Calculated properties

Crystal; System; Theory; Remark; Result
free-standing HfO2 slab (parent phase: tetragonal P42/nmc, orientation: (001), cation layers: 6); (a, b, c) = (3.6, 3.6, 5.2) Å for indexing, 2:1 Cl-for-O exchange on both faces, 1 O replaced per face per 25 Å² cell; one-shot HSE06 on r2SCAN+rVV10 orbitals and geometries; "not checked against measurements; the film left that phase as it relaxed, and what it became depends on the search"; "excess energy normalised to surface area, averaged over both sides, taking the crystal and free HCl and H2O at 0 K as zero 0.633 J/m^2; ΔE vs. bulk m-phase (P21/c) and free HCl and H2O at 0 K 322.8 meV per cation; ΔE per O → 2 Cl exchange vs. the bare slab (HCl in, H2O out, negative if favorable) -1.110 eV"
free-standing (001) slab of polar orthorhombic (Pca21) Hf0.5Zr0.5O2 with 8 cation layers; polar axis ∥ c, alternating Hf/Zr planes, relaxed in-plane cell, as-cut areas, clean, +/− faces from as-cut P; LDA on r2SCAN+rVV10 geometries; "not checked against measurements; the film left that phase as it relaxed, and what it became depends on the search"; "surface excess energy per unit area relative to the parent crystal, averaged over both sides 1.283 J/m^2; energy difference E − Em (m: bulk monoclinic P21/c phase) 308.6 meV per cation; E_vac(P+ face) − E_vac(P− face) 0.01 eV"
vacuum-separated ZrO2 (011) slab containing 3 cation planes and constructed from the nonpolar orthorhombic structure (space group Pbcn); hkl relative to a 5.0 Å × 5.6 Å × 5.2 Å cell, unpassivated; PBEsol in Quantum ESPRESSO on r2SCAN+rVV10 geometries; "not checked against measurements; the Pbcn crystal isn't quite a minimum; the film left that phase as it relaxed, and what it became depends on the search"; surface excess energy per unit area relative to the parent crystal, averaged over both sides 1.300 J/m^2
free-standing α-PbO2-type (Pbcn) GeO2(001) slab with 2 cation layers; hkl relative to a 4.3 Å × 5.3 Å × 4.8 Å cell, unpassivated; one-shot HSE06 on r2SCAN+rVV10 orbitals and geometries; "not checked against measurements; the film left that phase as it relaxed, and what it became depends on the search"; "surface excess energy per unit area relative to the parent crystal, averaged over both sides 0.743 J/m^2; formation energy from the bulk rutile polymorph (P42/mnm) 646.6 meV per cation"